Simulation summary

| Formula | Case | Functional | Remark | Desorption energy of the etching product [eV] |
|---|---|---|---|---|
| NiF$_{2}$(110) slab | reaction NiBr2* → Ni vacancy + NiBr2(g) at a top Ni atom (originally bonded to 5 F), 1.20 nm² cell | ωB97M-V//r2SCAN+rVV10 | not checked against measurements | 4.72 |
| MgCl$_{2}$(10-14) slab | reaction Mg(dmae)2* → Mg vacancy + Mg(dmae)2(g) (dmae = 2-dimethylaminoethoxide) at a top Mg atom (originally bonded to 5 Cl), 1.56 nm² cell | ωB97M-V//r2SCAN+rVV10 | not checked against measurements | 4.94 |
| ZnF2(110) | reaction Zn(CF3COO)* + F* → Zn vacancy + ZnF(CF3COO)(g) at a top Zn atom (originally bonded to 5 F), 1.65 nm² cell | rev-vdW-DF2//r2SCAN+rVV10 | not checked against measurements | 3.57 |
| InF$_{3}$(01-12) slab | reaction In(OH)3* → In vacancy + In(OH)3(g) at a top In atom (originally bonded to 6 F), 1.17 nm² cell | r2SCAN+rVV10 | not checked against measurements | 5.60 |
| fluorinated m-ZrO$_{2}$(-111), F areal density 18.0 × 10¹⁴ cm⁻² | reaction Zr(CO)* + 4 F* → Zr vacancy + ZrF4(CO)(g) at a top Zr atom (originally bonded to 6 F; already out on the surface, 6.4 Å from its lattice site), in a rebuilt form of the surface, 1.33 nm² cell | ωB97M-V//r2SCAN+rVV10 | not checked against measurements; a state may be metastable; the surface has many rebuilt forms, and lower ones may exist; the surface is metastable, as it has a lower form | 2.81 |
| GaF$_{3}$ (01-12) with one GaF$_{3}$ unit added | reaction Ga(OCH3)2* + F* → GaF(OCH3)2(g) at the added Ga atom (originally bonded to 6 F), 2.01 nm² cell | rev-vdW-DF2//r2SCAN+rVV10 | not checked against measurements | 3.21 |
| chlorinated monoclinic HfO2(-111), with 9.2 Cl per nm² | reaction Hf(OiPr)3* + Cl* → Hf vacancy + HfCl(OiPr)3(g) at a top Hf atom (originally bonded to 4 O and 3 Cl), 1.31 nm² cell | ωB97M-V//r2SCAN+rVV10 | not checked against measurements; includes the strain of a crowded layer; may include a rearrangement of the surface | 2.78 |
| MgF2(110) | reaction Mg(CF3COO)* + F* → Mg vacancy + MgF(CF3COO)(g) at a top Mg atom (originally bonded to 5 F), 1.58 nm² cell | rev-vdW-DF2//r2SCAN+rVV10 | not checked against measurements | 5.40 |
| FeCl$_{2}$(10-14) slab | reaction Fe(CH3)* + Cl* → Fe vacancy + FeCl(CH3)(g) at a top Fe atom (originally bonded to 5 Cl), 1.50 nm² cell | r2SCAN+rVV10 | not checked against measurements; includes a rearrangement of the surface; the vacancy's form may be peculiar to r2SCAN+rVV10 | 1.97 |
| CuCl(110) slab | reaction Cu(NMe3)* + Cl* → Cu vacancy + CuCl(NMe3)(g) at a top Cu atom (originally bonded to 3 Cl), 1.60 nm² cell | ωB97M-V//r2SCAN+rVV10 | not checked against measurements; the whole slab distorted, so it may not be the real surface | 1.80 |
| beta-PbF$_{2}$ (111) | reaction PbH2* → Pb vacancy + PbH2(g) at a top Pb atom (originally bonded to 7 F), 1.35 nm² cell | RPBE//r2SCAN+rVV10 | not checked against measurements; a state may be metastable; may include a rearrangement of the surface; the vacancy's form may be peculiar to r2SCAN+rVV10 | 1.26 |
| CuCl2(001) | reaction Cu(Me2amd)2* → Cu vacancy + Cu(Me2amd)2(g) (Me2amd = N,N'-dimethylacetamidinate) at a top Cu atom (originally bonded to 4 Cl), 1.67 nm² cell | r2SCAN+rVV10 | not checked against measurements; a lower magnetic state may exist; a state is an ion pair, not a neutral adsorbed molecule; a state may be metastable; an electron also moves, which the equation doesn't show; its electronic state is in doubt | 2.49 |